DFT results

| Compound | Space group | Case | Method | Remark | ⁹¹Zr Fermi contact term A_iso [MHz] |
|---|---|---|---|---|---|
| HfZrO4 | No. 7 | F–Ti defect pair (F_O–Ti_Hf), polar orthorhombic phase, Hf and Zr in alternate (001) planes, charge -1, spin 1, on the O site with 2 Hf and 1 Zr at a mean 2.11 Å, about C1 symmetry, nucleus: Zr with 7 O at 2.05 to 2.26 Å, 3.89 Å from the atom with the most spin | DD-PBE0 on HSE06 geometries | hardly checked against measurements for such a metal; the isotropic part is numerically unsure by about 3 MHz; the isotropic part lacks core polarization | -0.93 |
| monoclinic ZrO2 | P21/c | Cl on O's site next to N on O's site, charge +3, spin 1/2, on the O site with 3 Zr at a mean 2.09 Å and the O site with 3 Zr at a mean 2.09 Å, about C1 symmetry, nucleus: Zr with 7 O at 2.03 to 2.28 Å, 3.1 Å from the atom with the most spin | DD-PBE0 on HSE06 geometries | the isotropic part is numerically unsure by about 3 MHz; the isotropic part lacks core polarization | -19.1 |